First-principles data

DFT-r2SCAN predicts that a Mg<sub>4</sub>SmCa<sub>2</sub>Ge<sub>4</sub>(0 1 1) slab (Immm, no. 71) has a workfunction of 2.3 eV.

DFT-r2SCAN gives monoclinic sodium aluminum fluoride a mass density of 3.02 g/cm3, a formation energy ΔE<sub>cp</sub> relative to the most competing phases of -34 meV atom⁻¹ and a cohesion energy of 4.61 eV/atom. Experimentally, it has a density of 3 g/cm³ (cryolite).

DFT-r2SCAN predicts that Pd<sub>8</sub>Ba<sub>3</sub> (P-4m2, no. 115) has a formation energy ΔE<sub>cp</sub> relative to the most competing phases of 55 meV atom⁻¹ and a DOS at E<sub>F</sub> of 0.54 per eV per atom.

VASP (PBEsol) predicts that GeO2, doped with 10^15.5 cm⁻³ Ga, grown at 950 °C with anion share 1 and 10^0 bar of hydrogen, annealed at 950 °C (remark: hydrogen from H2 or its compound with the anion, whichever gives it the lower chemical potential) has a 300 K Fermi level of 0.246 eV, a log10 of the solid solubility limit in atoms/cm³ of 20.59 and a supersaturation Δμ of -1.89 eV.

r²SCAN+rVV10 gives the (112) surface of Yb4Sb2O (I4/mmm) a surface energy of 1.1 J/m2.

r²SCAN+rVV10 predicts that a Sr<sub>2</sub>O<sub>3</sub>(0 0 1) slab (P4/mmm, no. 123) has a surface energy of 0.5 J/m2.

DFT-r2SCAN predicts that a NbZr(1 1 0) slab (Pm-3m, no. 221) has a workfunction of 4.1 eV.

a learned potential, on a structure that the potential relaxed and DFT didn't predicts that CuPdZrSi<sub>2</sub> (P4/nmm, no. 129) has a mean atomic volume of the structure optimised with a machine-learned potential and not with DFT of 14.89 Å^3/atom, a MLFF formation energy E<sub>form</sub> of the MLFF-optimised structure without DFT re-optimisation of -0.635 eV/atom and a ML-potential decomposition energy (negative if stable, structure relaxed by the potential and not by DFT) of 50 meV atom⁻¹.

DFT-r2SCAN gives Cu<sub>5</sub>KS<sub>3</sub> (P4/nbm, no. 125) a formation energy per atom of -0.4 eV/atom.

DFT-r2SCAN predicts that MgAcSi (I4/mmm, no. 139) has a formation energy per atom of -0.5 eV/atom.

r²SCAN+rVV10 gives the (10-13) surface of ThCu2P2 (P-3m1) a surface energy of 1.0 J/m2.

DFT-r2SCAN gives TiIr3B4 (P63/m) a mass density of 13.21 g/cm3, a formation energy ΔE<sub>cp</sub> relative to the most competing phases of 75 meV atom⁻¹, a cohesion energy of 6.85 eV/atom and a DOS at E<sub>F</sub> of 0.41 per eV per atom.

DFT-HSE06 predicts that ZrO<sub>2</sub> with an O vacancy on a threefold site next to Si and Sr (Δμ(O) = −3 eV) has a first-electron relaxation energy of 1.54 eV, an E<sub>opt</sub> of the first trapped electron of 2.15 eV, a defect correlation energy U of -0.774 eV and a binding energy E<sub>bind</sub> of 2.84 eV.

DFT-r2SCAN predicts that Ta3Sn (Pm-3n) has a total magnetic moment per atom of 0.0 μB/atom.

DFT-r2SCAN gives FeRuP (Pnma) a maximum atomic magnetic moment μ<sub>max</sub> of 1.71 Bohr magnetons, a saturation magnetisation μ_0M_s of 0.00 T, an abs((N_↑ − N_↓)/(N_↑ + N_↓)) at E<sub>F</sub> of 0.0 % and an energy advantage of parallel spin alignment over the best alternative arrangement of -40 meV per magnetic atom.

DFT-r2SCAN gives ThMgAc<sub>2</sub>O<sub>6</sub> (P4/mmm, no. 123) a calculated direct gap E<sub>g</sub>^dir of 3.10 eV.